Computed values

P6/mmm SrAg5(11-21) on Pmc21 AlInN2(010) [wurtzite (10-10)] by r2SCAN+rVV10 with HSE06 band edges (remark: this method failed a lab check: a barrier's change between two metals on one substrate) => n-type SBH 0.99 eV, p-type SBH 1.53 eV
ErGa2–Ga2AsSb(110) interface by r2SCAN with HSE06 band edges (remark: this method failed its lab check; 4f levels left out) => n-type SBH 0.07 eV, p-type SBH 0.34 eV
Nb3Sn–CdSe(0001) interface by r2SCAN with HSE06 band edges (remark: this method failed its lab check) => n-type SBH -0.35 eV, p-type SBH 1.77 eV
Im-3m Ta(100) on P-62m SrP(10-10) by r2SCAN+rVV10 with HSE06 band edges (remark: this method failed a lab check: a barrier's change between two metals on one substrate) => n-type SBH 0.26 eV, p-type SBH 0.88 eV
1L WSSe (S side down) on a Pd(111) electrode by r2SCAN+rVV10 with HSE06 band edges (remark: this method failed a lab check: a barrier's change between two contacts, against spectra) => n-type SBH 0.879 eV, p-type SBH 1.051 eV
Ti0.6Zn0.4O1.6 in contact with GaN by r2SCAN with hybrid band edges (remark: a learned potential made the glass; this method failed a lab check: barrier for electrons) => ΔEc (insulator relative to the semiconductor) 0.916 eV
Ag(001) on ZnO(10−10) by r2SCAN+rVV10 with HSE06 band edges => n-type SBH 0.28 eV [lab value: Ag on ZnO: Schottky barrier for electrons = 0.8 eV ((000-1) face, chemically cleaned, air-exposed, C-V)]
Nb3Os–AlSb(001) interface by r2SCAN with HSE06 band edges (remark: this method failed its lab check) => n-type SBH 1.05 eV, p-type SBH 0.52 eV
Fm-3m Pb(100) on C2/m As2Te3(201) by r2SCAN+rVV10 with HSE06 band edges (remark: this method failed a lab check: a barrier's change between two metals on one substrate) => n-type SBH 0.02 eV, p-type SBH 0.65 eV
Co(0001) on LiNbO3(11−20) by r2SCAN+rVV10 with HSE06 band edges => n-type SBH 1.05 eV
NbAl3–Ge(001) interface by r2SCAN with HSE06 band edges (remark: this method failed its lab check) => n-type SBH 0.52 eV, p-type SBH 0.13 eV
Fm-3m ErSb(100) on P63mc BeO(10-10) by r2SCAN+rVV10 with HSE06 band edges (remark: this method failed a lab check: a barrier's change between two metals on one substrate; 4f levels left out) => n-type SBH 4.61 eV, p-type SBH 4.98 eV